DFT results

compound  space group  case  method  remark  formation enthalpy [eV atom⁻¹]
In4 Sb2 Se9  Cm, No. 8  -  MS-PBEl  doubtful: it includes the strain energy of another functional's geometry  -0.37
Al1 Au4 Ga1  Pmc21, No. 26  -  SevenNet-0 (machine-learned potential)  -  -0.25
ZrSe2  R-3m  -  rev-vdW-DF2  -  -1.35
Al1 B4 Fe3  Pmmm, No. 47  -  LDA  doubtful: it includes the strain energy of another functional's geometry  -0.35
RhCo2Pt2  C2/m  -  SCAN+rVV10  doubtful: it includes the strain energy of another functional's geometry  -0.14
Sn1 Te3  P4/nmm, No. 129  started as P21/m  LDA  -  -0.10
Ca1 Hg4 Sr5  P4/mmm, No. 123  -  PBEsol  -  -0.47
Sn2ZrS4Te2  P-3m1  -  HSE06  doubtful: it includes the strain energy of another functional's geometry  -0.66
Co1 Li1 Si1 Zr1  P-43m, No. 215  -  MACE-MPA-0 (machine-learned potential)  -  -0.41
Ba1 Ga2 In1 Zn1  Imm2, No. 44  -  rMS-RPBEl  -  -0.39
Au1 F5 In1  P4/n, No. 85  -  r2SCAN+D3(BJ)  -  -1.76
Al1 C2 Li1 Nb4  P-6m2, No. 187  -  PET-OMat-S (machine-learned potential)  -  -0.33